Computed values

bare Si0.5Ge0.5(100), with buckled dimers (p(2×2)), surface Si atom (bonded to Si and 2 Ge, and to F of the adsorbate; 0.5 Å below the adsorbate-free surface's top heavy atom) beside reacted F2 (split into 2 × F (on Si)), coverage 0.82 per nm² by r2SCAN+rVV10 (remark: one random arrangement of the alloy; other products may be lower) → silicon–silicon bond length 2.36 Å, Si-Ge bond length (min) 2.40 Å, longest Si–Ge bond length 2.47 Å, Si(surface)-F(adsorbate) bond distance 1.61 Å
clean (001) face of TiSi₂ in the C54 structure, surface Si atom (bonded to Si and 4 Ti, and to Hf of the adsorbate; level with the adsorbate-free surface's top heavy atom; one of 2 alike) beside reacted HfCp(NMe2)3 (split into C6H18HfN3 (on Si and Ti) and C5H5 (on Ti)), θ = 0.64 nm⁻² by r2SCAN+rVV10 (remark: the thin slab distorts; the surface is metastable, as it has a lower form; other products may be lower) → silicon–silicon bond length 2.53 Å, Si-Ti bond length (min) 2.56 Å, longest Si–Ti bond length 3.08 Å, Si(surface)-Hf(adsorbate) bond distance 2.61 Å